Simulation summary

compound & system & theory & remark & total adsorption energy of both molecules before reaction, negative if bound [eV] & net reaction energy including product desorption, relative to the separated reactants [eV] & ΔE_rxn (separated reactants → adsorbed products, before desorption) [eV] & total desorption energy of both volatile products [eV] \\
\hline
hydroxylated α-cristobalite SiO2(101) with 4.9 single silanols per nm² & etch step (*O)3Si(OH) + HF(g) + HF(g) → (*O)3SiF + HF(g) + H2O(g) (HF replacing OH, with a second HF as the proton's relay), simulation cell with a 1.63 nm² cross-section parallel to the surface & rev-vdW-DF2//r2SCAN+rVV10 & not checked against measurements & -1.10 & -0.30 & -1.63 & 1.32 \\